Computed values

DFT-r2SCAN run on ZrFeZn2 (space group Cmcm) finished: average QTAIM atomic volume of Zr = 15.4 Å3, average QTAIM atomic volume of Fe = 15.8 Å3, average QTAIM atomic volume of Zn = 15.9 Å3